rev-vdW-DF2 run on orthorhombic S1 Se3 W6 in Amm2 (remark: doubtful: it includes the strain energy of another functional's geometry) finished: mixing enthalpy with respect to I4/mmm W3S2 and I4/mmm W3Se2 = 16.50 meV atom⁻¹